DFT results

[LDA on r²SCAN+rVV10 geometries] T-phase (P42/nmc) HfO2 (001) film with 6 layers of metal ions and vacuum on both sides, hkl in the 3.6 × 3.6 × 5.2 Å cell setting, 1 HCl/25 Å² adsorbed on each face (remark: not checked against measurements; the film left that phase as it relaxed, and what it became depends on the search; the bare film is only metastable): total-energy change on adsorption per HCl added to the pristine slab (negative if stabilizing) = -2.459 eV